Calculated properties

crystal; space group; system; theory; remark; result; experiment
fcc iron; Fm-3m; -; GGA-PBE; not the ground state; "mean Fermi velocity 3.673 10⁵ m/s; spin polarisation near the Fermi level 16.06 %; largest spin moment on one atom 1.072 μB; shear modulus (Hill average) 141.4 GPa; Young's modulus (Hill average) 347.0 GPa; elastic constant C11 338.3 GPa"; "ordered moment = 0.7 μB (fcc, for Fe, metastable fcc phase), Young's modulus = 120 GPa (austenite (fcc), 1185 K, dynamic technique), C11 = 154 GPa (γ (fcc), single crystal, 1428 K, adiabatic, approximate); Fe (Im-3m): shear modulus = 81 GPa (industrial pure iron)"
cubic YZr3; Pm-3m; -; LDA; -; mean Fermi velocity 3.598 10⁵ m/s; -
TiCoMoAl; F-43m; -; GGA-PBEsol; doubtful; mean Fermi velocity 2.374 10⁵ m/s; -
SiGe; P63/mmc; -; GGA-PBEsol; -; mean Fermi velocity 11.71 10⁵ m/s; -
L10 NiCu; P4/mmm; -; LDA; -; mean Fermi velocity 2.959 10⁵ m/s; -
trigonal HfMoN2; P-3m1; -2% biaxial strain parallel to (10-10); PW91; doubtful; mean Fermi velocity 3.347 10⁵ m/s; -
L12 Pt3Zn; Pm-3m; -; GGA-PBE; doubtful; mean Fermi velocity 4.082 10⁵ m/s; -
hexagonal antimony; P63/mmc; -; MS2; -; "mean Fermi velocity 10.90 10⁵ m/s; energy relative to the R-3m structure 124.8 meV/atom"; -
4H-gold; P63/mmc; uniaxially strained by +1.5% along [0001], zero transverse strain; GGA-PBEsol; -; "mean Fermi velocity 12.94 10⁵ m/s; uniaxial stress, positive in tension 3.030 GPa"; -
hexagonal ZrRuN2; P-6m2; with the lattice vectors of ZrTiN2; GGA-PBE; doubtful; mean Fermi velocity 2.496 10⁵ m/s; -
L12 Fe3Ni; Pm-3m; -3.6% biaxial strain parallel to (111); GGA-PBE; doubtful; mean Fermi velocity 2.487 10⁵ m/s; -
tetragonal Y2CoAg; P4/mmm; -; GGA-PBEsol; -; "mean Fermi velocity 4.058 10⁵ m/s; spin polarisation near the Fermi level -2.05 %; largest spin moment on one atom 0.652 μB"; -
hexagonal niobium phosphide; P63/mmc; initial structure: NiAs type; r²SCAN; doubtful; mean Fermi velocity 3.268 10⁵ m/s; -
orthorhombic ZnIn; Pmma; with the lattice vectors of MgZn; GGA-PBEsol; doubtful; mean Fermi velocity 13.32 10⁵ m/s; -
hcp La; P63/mmc; -; PBEsol+SOC; doubtful; mean Fermi velocity 3.319 10⁵ m/s; -
cubic hafnium trialuminide; Pm-3m; with the lattice vectors of HfRh3; LDA; doubtful; mean Fermi velocity 8.029 10⁵ m/s; -